Simulation summary

Calculations on Gd3NbO7 (Ama2, no. 40) with r2SCAN yield a lowest zone-centre optical mode frequency of 46 1/cm.
With r2SCAN, we obtain for La8LuSc5Al2O24 (P-1, no. 2) a lowest zone-centre optical mode frequency of 68 1/cm, a highest zone-centre phonon wavenumber with the longitudinal-optical (LO) correction of 702 1/cm and an average frequency ω_avg of the polar lattice vibrations of 170 1/cm.
With r2SCAN+rVV10, we obtain for InGe2P (Pmn2_1, no. 31) a lowest zone-centre optical mode frequency of 61 1/cm, a highest zone-centre phonon wavenumber with the longitudinal-optical (LO) correction of 371 1/cm and a reciprocal effective permittivity for polarons (1/ε∞ − 1/ε0) of 0.0081.
Calculations on h-YFO (P6_3cm, no. 185) with r2SCAN+U yield a lowest zone-centre optical mode frequency of 97 1/cm.
Calculations on ferric niobate (C2/m, no. 12) with r2SCAN+U yield a lowest zone-centre optical mode frequency of 98 1/cm.
With r2SCAN+rVV10, we obtain for InSb2Se4Cl (C2/m) a lowest zone-centre optical mode frequency of 36 1/cm, a highest zone-centre phonon wavenumber with the longitudinal-optical (LO) correction of 211 1/cm and an average frequency ω_avg of the polar lattice vibrations of 61 1/cm.
Calculations on SrLaGd2Cu2TaO10 (P-1) with r2SCAN+U yield a lowest zone-centre optical mode frequency of 30 1/cm.
With r2SCAN+rVV10, we obtain for K3SbSeS3 (R3c, no. 161) a lowest zone-centre optical mode frequency of 29 1/cm, a highest zone-centre phonon wavenumber with the longitudinal-optical (LO) correction of 382 1/cm and an average frequency ω_avg of the polar lattice vibrations of 98 1/cm.
Calculations on ScZr2N3 (P6_3mc, no. 186) with r2SCAN yield a lowest zone-centre optical mode frequency of 88 1/cm and a highest Γ-point phonon frequency without LO–TO splitting of 611 1/cm.
With r2SCAN, we obtain for manganese silicon nitride (Pna2_1, no. 33) a lowest zone-centre optical mode frequency of 141 1/cm.
With r2SCAN, we obtain for AlGe3O8 (Immm, no. 71) a lowest zone-centre optical mode frequency of 175 1/cm and a highest Γ-point phonon frequency without LO–TO splitting of 813 1/cm.
With r2SCAN+U, we obtain for SrGdTiVO6 (P21) a lowest zone-centre optical mode frequency of 86 1/cm.
With r2SCAN+rVV10, we obtain for K2NaSbSeS3 (P21) a lowest zone-centre optical mode frequency of 41 1/cm, a highest zone-centre phonon wavenumber with the longitudinal-optical (LO) correction of 388 1/cm and an average frequency ω_avg of the polar lattice vibrations of 104 1/cm.
Calculations on InSb2S4I (C2/m, no. 12) with r2SCAN+rVV10 yield a lowest zone-centre optical mode frequency of 42 1/cm, a highest zone-centre phonon wavenumber with the longitudinal-optical (LO) correction of 298 1/cm and an average frequency ω_avg of the polar lattice vibrations of 59 1/cm.
Calculations on Gd3ScO6 (Cmc2_1, no. 36) with r2SCAN yield a lowest zone-centre optical mode frequency of 75 1/cm.
Calculations on chromium(III) tantalate (P2/c, no. 13) with r2SCAN+U yield a lowest zone-centre optical mode frequency of 114 1/cm.
With r2SCAN, we obtain for Gd5Sc3O12 (P1, no. 1) a lowest zone-centre optical mode frequency of 82 1/cm.
Calculations on gadolinium digermanate (Fd-3m, no. 227) with r2SCAN yield a lowest zone-centre optical mode frequency of 59 1/cm.
With r2SCAN+rVV10, we obtain for ordered MgTe0.75S0.25 (P3m1, no. 156) a lowest zone-centre optical mode frequency of 31 1/cm, a highest zone-centre phonon wavenumber with the longitudinal-optical (LO) correction of 389 1/cm and an average frequency ω_avg of the polar lattice vibrations of 250 1/cm.
With r2SCAN+U, we obtain for PbVO3 (P21/m) a lowest zone-centre optical mode frequency of 50 1/cm.
Calculations on LiInTe2 (Pna21) with r2SCAN+rVV10 yield a lowest zone-centre optical mode frequency of 30 1/cm and a highest zone-centre phonon wavenumber with the longitudinal-optical (LO) correction of 337 1/cm.
With r2SCAN+U, we obtain for CaFeSbO5 (C2/c, no. 15) a lowest zone-centre optical mode frequency of 48 1/cm.
Calculations on NaSnN (P6_3mc, no. 186) with r2SCAN+rVV10 yield a lowest zone-centre optical mode frequency of 22 1/cm, a highest zone-centre phonon wavenumber with the longitudinal-optical (LO) correction of 544 1/cm and an average frequency ω_avg of the polar lattice vibrations of 283 1/cm.
With r2SCAN, we obtain for Gd2Hf4O11 (Cm, no. 8) a lowest zone-centre optical mode frequency of 92 1/cm.